Calculated properties

Task: estimate the r²SCAN result for Y2In3Ge in Pmm2.
Answer: states at the Fermi level 0.41 per eV per atom

Task: estimate the r²SCAN result for sinhalite (MgAlBO4).
Answer: electron density of states mass 0.47 m_e, effective density of conduction states at 300 K 8.1e+18 per cm³, distance to the next conduction band 1.48 eV, hole mass 3.2 m_e, hole density of states mass 6.5 m_e and effective density of valence states at 300 K 4.2e+20 per cm³

Q: What does r²SCAN give for tetragonal La2AgZn7 in P-4m2?
A: The absorption of a small sphere in water (400 to 700 nm) is 26 μm²/μm³ and the absorption of a small sphere in water (700 to 1350 nm) is 4.4 μm²/μm³.

Q: What does r2SCAN+U+rVV10 give for monoclinic Hg2MnCl6 in C2/m?
A: The nearest neighbours (Mn–Cl) is 2.55 Å and the nearest neighbours (Hg–Cl) is 2.64 Å.

Q: What does r²SCAN give for KMgIrH6 in P312?
A: The electron effective mass is 1.00 m_e.

Q: What does r²SCAN give for monoclinic Na2In2SiS6 in Cc?
A: The field gradient Vzz (Si) is 0.73 ×10²¹ V/m² and the field gradient's asymmetry (Si) is 0.53.

Q: What does r2SCAN+rVV10 give for orthorhombic BaSr2Ni in Cmcm?
A: The electrons per atom (filled shells, Ba 5p) is 6.0, the band centre from the Fermi level (filled shells, Ba 5p) is -14.07 eV, the electrons per atom (filled shells, Ni 3d) is 9.2 and the band centre from the Fermi level (filled shells, Ni 3d) is -1.28 eV.

Q: What does r²SCAN give for monoclinic Ti3Ni7As4 in C2/m?
A: The mean Bader basin volume (Ti) is 10.2 Å³, the mean Bader basin volume (Ni) is 11.8 Å³ and the mean Bader basin volume (As) is 17.0 Å³.

Task: estimate the r²SCAN result for Rh2FeSi in P4/mmm.
Answer: mean interband ε2 from 800 to 2500 nm 18

Q: What does r²SCAN give for MoPd12Au3 in P4/mmm?
A: The states at the Fermi level is 0.89 per eV per atom.

Q: What does r²SCAN give for HfTiSnC in P63mc?
A: The mean interband ε2 from 800 to 2500 nm is 24.

Task: estimate the r²SCAN result for BaGaSn3 in I4mm.
Answer: mean interband ε2 from 800 to 2500 nm 19